Rb2SnI6 (Fm-3m) | HSEsol | net magnetic moment: 0.00 μB/atom
Sm-Zr-Bi compound Sm3ZrBi5 (P63/mcm) | r2SCAN+U | energy of the trivalent state above the divalent one: -0.25 eV per ion | shrinkage in volume from the divalent to the trivalent state: 6.9 %
Sr-Zn-Sn compound SrZnSn (P63/mmc) | r²SCAN | bulk modulus: 43 GPa
LiFe2F6 (lithium iron fluoride) (C2) | r2SCAN+U | net magnetic moment: 0.70 μB/atom
La2CoTcO6 (lanthanum cobalt technetium oxide) (P21/c) | r2SCAN+U | density: 6.95 g/cm³ | energy above competing phases: -51 meV/atom
AsFFeLiO4 (P-1) | r2SCAN+U | volume: 11.6 Å³/atom
LiZn2AlS4 (lithium zinc aluminum sulfide) (I-4) | G₀W₀@r2SCAN (with r2SCAN's spin-orbit coupling added) | calculated least direct gap by G0W0 with spin-orbit coupling: 4.69 eV | calculated excess of the least direct gap over the band gap by G0W0 with spin-orbit coupling: 0.00 eV
CeNi2B2 (cerium nickel boride) (I4/mmm) | r²SCAN | largest atomic moment: 0.70 μB | magnetisation: 0.19 T | size of the spin polarisation at Fermi level: 1 % | lead of parallel spins over the best other order: 21 meV per magnetic atom
Cs3EuAlTe4 (C2) | GGA-PBE | net magnetic moment: 0.78 μB/atom
Co-Ni-Al compound Co2NiAl (P4/mmm) | r²SCAN | density: 7.48 g/cm³ | energy above competing phases: 93 meV/atom | cohesive energy: 4.67 eV/atom | states at Fermi level: 0.70 per eV per atom
Ca2HfZrO6 (P21/c) | r²SCAN | net magnetic moment: 0.00 μB/atom
KUOsO6 (potassium uranium osmium oxide) (F-43m) | r2SCAN+U | largest atomic moment: 1.17 μB | magnetisation: 0.00 T | lead of parallel spins over the best other order: -110 meV per magnetic atom